First-principles data

TiWS2Se2 in Cm | r2SCAN+rVV10 | mean distance from the Ti site to its 6 nearest neighbours 2.496 Å
Ta3TiCN3 in Pm | PBEsol | mean distance from the Ti site to its 6 nearest neighbours 2.204 Å
ZrTi2S2Se4 in C2/m | r2SCAN+rVV10 | mean distance from the Ti site to its 6 nearest neighbours 2.501 Å
TiReSn2S8 in C2/m | r²SCAN | mean distance from the Ti site to its 6 nearest neighbours 2.450 Å
TaTi2CN2 in Cm | r²SCAN | mean distance from the Ti site to its 6 nearest neighbours 2.190 Å
TiNb3S8 in C2/m | r2SCAN+D3(BJ) | mean distance from the Ti site to its 6 nearest neighbours 2.430 Å
Mg2TiO4 in C2/m | r²SCAN | mean distance from the Ti site to its 6 nearest neighbours 1.991 Å
TiTeSe4 in C2/m | r2SCAN+D3(BJ) | mean distance from the Ti site to its 6 nearest neighbours 2.587 Å